NbWAl in Imma by MS-PBEl → density of states within about 0.2 eV of the Fermi level 0.639 states/eV per atom
orthorhombic Nb2CaSrB8 in Immm, No. 71 by PET-OMat-S (machine-learned potential) → volume 11 Å³/atom